According to DFT-r2SCAN, monoclinic Ca4Al2Si2O11 (C2, No. 5) has a magnetic moment of 0.00 μ_B/atom.
According to DFT-r2SCAN, orthorhombic ZnGeAs2 (zinc germanium arsenide) (Pmc21, No. 26) has a formation enthalpy of -0.20 eV atom⁻¹. In the lab, ZnGeAs2 (I-42d) shows a formation enthalpy of -73.2 kJ/mol.
At the DFT-r2SCAN level, tetragonal Li2PbGeS4 (I-42m, No. 121) shows a ρ of 4.18 g/cm3, a formation energy with respect to competing phases of -14 meV atom⁻¹ and a cohesive energy Ec of 3.66 eV atom⁻¹. In the lab, it shows a density of 4.244 g/cm³ (tetragonal, 173 K, calculated from X-ray cell).
According to DFT-r2SCAN, BaCuP (Pnma) has a ρ of 4.31 g/cm3, a formation energy with respect to competing phases of 73 meV atom⁻¹ and a cohesive energy Ec of 3.92 eV atom⁻¹.
At the DFT-r2SCAN level, hexagonal YZn2 (P6/mmm, No. 191) shows a mean atomic volume of 20.0 Å³ per atom.
At the r2SCAN+rVV10 level, the monoclinic Li7VAs4(10-1) surface (C2/c, No. 15) shows a surface energy per unit area of 0.73 J/m^2.
According to DFT-r2SCAN, orthorhombic BiAlSn2O8 (Immm, No. 71) has a magnetic moment of 0.00 μ_B/atom.
At the DFT-r2SCAN level, the (0001) surface of KZr2O2N (P-6m2) shows an electron work function of 2.65 eV.
According to r2SCAN+U, triclinic Y11W12SiO48 (P1, No. 1) has a formation enthalpy of -2.86 eV atom⁻¹.
At the RPBE level, the monoclinic CuNiO2(100) surface (C2/m, No. 12) shows a hydrogen adsorption energy calculated with the RPBE functional of -0.44 eV, a RPBE-calculated adsorption energy E_ads for OH of 1.00 eV and a ΔE(*H) − ΔE(*OH) (GGA-RPBE) of -1.45 eV.
At the DFT-r2SCAN level, orthorhombic Cr2GeC (chromium germanium carbide) (Cmcm, No. 63) shows a magnetic moment of 0.00 μ_B/atom.
At the r2SCAN+U level, rhombohedral CuAl2O4H (R-3m, No. 166) shows a formation enthalpy of -2.46 eV atom⁻¹.